## strontium- and tantalum-codoped HfO2, space group Pbcn (No. 60), cation-site fractions 6.25% Sr and 12.5% Ta, stress-free, Hf26Ta4Sr2O64 SQS supercell, one configuration
r2SCAN+rVV10 results
crystal volume per cation-sublattice site: 36.24 Å3

## polar orthorhombic (Pca21) ZrO2 with N on 3.12% of the anion sites and compensating vacancies on 1.56% of the O sites, (001) film at 0% biaxial strain, Zr32O61N2 cell, uniform polarization reversal with the polar and spacer layers swapping roles
r2SCAN+rVV10 results
V/N_cation at the transition state: 34.06 Å3
calculated Eg (at the transition state): 3.48 eV

## Pca2₁ ZrO2 with La on 6.25% and Ta on 6.25% of the cation sites, +2% biaxial strain relative to the polar phase's (001) plane, lowest-energy orientation for this phase, one Zr28La2Ta2O64 SQS cell
r2SCAN+rVV10 results
crystal volume per cation-sublattice site: 35.32 Å3
mean in-plane stress (tensile positive): 5.6 GPa

## polar orthorhombic (Pca21) Hf0.5Zr0.5O2 with La on 12.5% of the cation sites and compensating vacancies on 3.12% of the O sites, clamped to the polar phase's (001) plane at +2% biaxial strain, in its own lowest orientation, one quasi-random Hf14Zr14La4O62 cell
r2SCAN+rVV10 results
remark: the best-oriented polar phase is strongly distorted
crystal volume per cation-sublattice site: 35.58 Å3
mean in-plane stress (tensile positive): 4.9 GPa

## polar orthorhombic (Pca21) ZrO2 with Mg on 6.25% of the cation sites and compensating vacancies on 3.12% of the O sites, clamped to the polar phase's (001) plane at +2% biaxial strain, in its own lowest orientation, one quasi-random Zr30Mg2O62 cell
r2SCAN+rVV10 results
crystal volume per cation-sublattice site: 34.59 Å3
mean in-plane stress (tensile positive): 5.5 GPa

## Al-substituted m-phase ZrO2 (P21/c) with an Al cation fraction of 12.5% and a compensating O-vacancy fraction of 3.12%, +2% biaxial strain relative to the polar phase's (001) plane, lowest-energy orientation for this phase, one Zr28Al4O62 SQS cell
r2SCAN+rVV10 results
crystal volume per cation-sublattice site: 34.52 Å3
mean in-plane stress (tensile positive): 1.4 GPa

## In-doped wurtzite GaN with In on 16.7% of cation sites, (0001) film, +2% biaxial strain, one Ga40In8N48 SQS, lowest-barrier unconstrained switching path found, 48 f.u.
r2SCAN+rVV10 results
V/N_cation at the transition state: 24.87 Å3
c/a ratio in the transition-state geometry: 1.597
calculated Eg (at the transition state): 1.53 eV

## zincblende Al0.67Sc0.33N with 2.08% of the anion sites occupied by P, stress-free, Al32Sc16PN47 SQS supercell, one configuration
r2SCAN+rVV10 results
crystal volume per cation-sublattice site: 23.58 Å3

## polar orthorhombic (Pca21) Hf0.5Zr0.5O2 with Mg on 3.12% of the cation sites and compensating vacancies on 1.56% of the O sites, (001) film at +1% biaxial strain, one quasi-random Zr16Hf15MgO63 cell, uniform polarization reversal with oxygen crossing the cation planes, through Pbcm
r2SCAN+rVV10 results
V/N_cation at the transition state: 33.10 Å3
calculated Eg (at the transition state): 3.81 eV

## antipolar Pbca phase of Hf0.5Zr0.5O2 with La and W substituted on 6.25% and 3.12% of the cation sites, respectively, stress-free, Zr15Hf14La2WO64 SQS supercell, one configuration
r2SCAN+rVV10 results
crystal volume per cation-sublattice site: 33.93 Å3

## polar orthorhombic (Pca21) HfO2 with La on 6.25% of the cation sites and Ta on 6.25% of the cation sites, (001) film at -2% biaxial strain, one quasi-random Hf28La2Ta2O64 cell, uniform polarization reversal through the tetragonal structure
r2SCAN+rVV10 results
V/N_cation at the transition state: 32.84 Å3
calculated Eg (at the transition state): 4.27 eV

## polar Pca2₁ HfO2 containing La on 6.25% of cation sites together with compensating O-site vacancies on 1.56% of O sites, +2% biaxial strain relative to the polar phase's (111) plane, lowest-energy orientation for this phase, one Hf30La2O63 SQS cell
r2SCAN+rVV10 results
crystal volume per cation-sublattice site: 34.55 Å3
mean in-plane stress (tensile positive): 6.4 GPa

## antipolar Pbca phase of ZrO2 with Zn substituted on 3.12% of the cation sites and 1.56% of the O sites vacant for charge compensation, -2% biaxial strain relative to the polar phase's (001) plane, lowest-energy orientation for this phase, one Zr31ZnO63 SQS cell
r2SCAN+rVV10 results
crystal volume per cation-sublattice site: 33.64 Å3
mean in-plane stress (tensile positive): 0.0 GPa

## held-flat layered hexagonal Al0.67Sc0.33N with As on the anion site at 2.08% occupancy, stress-free, Al32Sc16N47As SQS supercell, one configuration
r2SCAN+rVV10 results
crystal volume per cation-sublattice site: 22.26 Å3
c/a ratio: 1.265

## layered hexagonal (held flat) AlN with Mg on 25% of the cation sites and Ge on 25% of the cation sites, stress-free, one quasi-random Al24Mg12Ge12N48 cell
r2SCAN+rVV10 results
crystal volume per cation-sublattice site: 20.78 Å3
c/a ratio: 1.274

## AlN, layered hexagonal, buckling suppressed by constraint, cation-site dopants Zn (8.33%) and Ti (8.33%), lattice-matched in plane to wurtzite (0001), biaxially strained by 0%, one SQS supercell (Al40Zn4Ti4N48)
r2SCAN+rVV10 results
crystal volume per cation-sublattice site: 19.01 Å3
c/a ratio: 1.422
mean in-plane stress (tensile positive): -30.4 GPa